{"compound": "CsTlAl2Cl8", "space_group": "R-3", "method": "r2SCAN+rVV10", "electron effective mass m* [m₀]": 0.71}
{"compound": "triclinic Cs2GeP4O13", "space_group": "P-1, no. 2", "method": "r²SCAN", "electron effective mass m* [m₀]": 0.82}
{"compound": "Ag2PdGaF6", "space_group": "P-1", "method": "r²SCAN", "electron effective mass m* [m₀]": 0.76}
{"compound": "rhombohedral Pb3As2Te2S4", "space_group": "R-3m, no. 166", "method": "r2SCAN+rVV10", "electron effective mass m* [m₀]": 0.21}
{"compound": "KLiInAs2", "space_group": "C2/m", "method": "r2SCAN+rVV10", "electron effective mass m* [m₀]": 0.13}
{"compound": "cubic K3P6N11", "space_group": "P4132, no. 213", "method": "r²SCAN", "electron effective mass m* [m₀]": 0.68}
{"compound": "triclinic C12H10BrCuN6", "space_group": "P-1, no. 2", "method": "r2SCAN+rVV10", "electron effective mass m* [m₀]": 2.20}
{"compound": "orthorhombic HfPb2S4", "space_group": "Pbam, no. 55", "method": "r2SCAN+rVV10", "electron effective mass m* [m₀]": 0.77}
{"compound": "CsH4I3", "space_group": "C2/m", "method": "r2SCAN+rVV10", "electron effective mass m* [m₀]": 0.82}
{"compound": "triclinic C12H21NO4", "space_group": "P1, no. 1", "method": "r2SCAN+rVV10", "electron effective mass m* [m₀]": 43.00}
{"compound": "cubic IrPaBa2S6", "space_group": "Fm-3m, no. 225", "method": "r²SCAN", "electron effective mass m* [m₀]": 4.10}
{"compound": "triclinic NbYSrBaO6", "space_group": "P-1, no. 2", "method": "r²SCAN", "electron effective mass m* [m₀]": 0.95}
{"compound": "monoclinic NiCuF4", "space_group": "P21/c, no. 14", "method": "r2SCAN+U", "electron effective mass m* [m₀]": 8.90}
{"compound": "rhombohedral Zr4AmLa3O14", "space_group": "R-3m, no. 166", "method": "r²SCAN", "electron effective mass m* [m₀]": 22.00}
{"compound": "triclinic VZnFrP6O18", "space_group": "P1, no. 1", "method": "r2SCAN+U", "electron effective mass m* [m₀]": 25.00}
{"compound": "rhombohedral silver fulminate (AgCNO)", "method": "r²SCAN", "electron effective mass m* [m₀]": 1.90}
{"compound": "Li3LaTe3", "space_group": "R-3", "method": "r2SCAN+rVV10", "electron effective mass m* [m₀]": 1.10}
{"compound": "triclinic C6H15Cu6NS5", "space_group": "P-1, no. 2", "method": "r2SCAN+rVV10", "electron effective mass m* [m₀]": 0.76}
{"compound": "monoclinic BeBiRbS3", "space_group": "P21/m, no. 11", "method": "r2SCAN+rVV10", "electron effective mass m* [m₀]": 0.81}
{"compound": "monoclinic Rb4H2BrCl", "space_group": "P2/m, no. 10", "method": "r2SCAN+rVV10", "electron effective mass m* [m₀]": 0.50}
{"compound": "monoclinic C2H2BrN3Zn", "space_group": "P21/c, no. 14", "method": "r2SCAN+rVV10", "electron effective mass m* [m₀]": 3.80}
{"compound": "monoclinic LuFrF4", "space_group": "C2/c, no. 15", "method": "r²SCAN", "electron effective mass m* [m₀]": 0.50}
{"compound": "orthorhombic perovskite GaHoO3", "method": "r²SCAN", "electron effective mass m* [m₀]": 0.45}
{"compound": "CuMoO4-III", "space_group": "P-1", "method": "r²SCAN", "electron effective mass m* [m₀]": 2.50}
{"compound": "trigonal MoTiHgO6", "space_group": "P3, no. 143", "method": "r²SCAN", "electron effective mass m* [m₀]": 1.20}
{"compound": "monoclinic Pb4O8BP", "space_group": "P21/c, no. 14", "method": "r²SCAN", "electron effective mass m* [m₀]": 0.90}
{"compound": "trigonal BiCl3", "space_group": "P-31m, no. 162", "method": "r2SCAN+rVV10", "electron effective mass m* [m₀]": 0.83}
{"compound": "monoclinic HfCe2Sr3As6", "space_group": "C2/m, no. 12", "method": "r2SCAN+rVV10", "electron effective mass m* [m₀]": 28.00}
{"compound": "Rb3NaW2O8", "space_group": "P-3m1", "method": "r²SCAN", "electron effective mass m* [m₀]": 0.64}
{"compound": "AsCl5", "space_group": "Pmmn", "method": "r2SCAN+rVV10", "electron effective mass m* [m₀]": 0.86}
{"compound": "triclinic C14H7NaO8", "space_group": "P-1, no. 2", "method": "r2SCAN+rVV10", "electron effective mass m* [m₀]": 4.50}
{"compound": "LiCeZnAs2", "space_group": "P3m1", "method": "r²SCAN", "electron effective mass m* [m₀]": 0.67}